Crystal; Case; Theory; Remark; Fermi level above the amorphous Al₂O₃ VBM at which charge states -1 and -2 have equal formation energy [eV]
interstitial O atom in the vicinity of the a-Al₂O₃/a-SiO₂ interface; located 3.4 Å inside the amorphous Al₂O₃ layer from interface 1, coordinated by 1 O + 1 Si at charge +1 and by 2 Si at charge -2; TASK; "one site in one model; one charge is only metastable; includes a wider rearrangement of the stack; the defect moves or rebonds away from this site; not converged with the cell's size; an unsure charge correction; its depth differs with its charge; the same calculation in HSE06 missed its lab check"; -1.51